Formula & Space group & Theory & Result \\
\hline
PdHg$_{2}$Rb$_{2}$Br$_{8}$ & No. 12 & r2SCAN+rVV10 & ∂E$_{g}$/∂p -77.3 meV/GPa; calculated dE_g/d ln V 1.26 eV; calculated rate of change of the minimum vertical gap with the natural logarithm of volume 1.17 eV; bulk modulus (K) 16.3 GPa \\
C$_{20}$H$_{12}$CuN$_{2}$O$_{4}$ & No. 14 & r2SCAN+rVV10 & net magnetic moment μ 0.00 μB/atom \\
SnSrBaO$_{4}$ & No. 63 & r2SCAN shifted to the HSE06 gap & photon energy at which the direct absorption coefficient reaches 1 μm⁻¹ 4.76 eV; calculated absorption threshold measured from the band-gap energy 0.34 eV; photon energy at which the direct absorption coefficient reaches 10 μm⁻¹ 5.42 eV; direct-transition absorption coefficient α(589 nm) 0.00 per μm; limiting efficiency of a 0.5-micrometre-thick solar cell based on the direct absorption spectrum 0.0 % \\
BaGeTe₃ & C2/m & r2SCAN+rVV10 & m$_{e}$* at 19° from the (100) plane normal 0.40 m_0; electron effective mass in a direction tilted 19 degrees from the c axis 0.71 m_0; effective mass of electrons along the crystallographic b axis 0.75 m_0 \\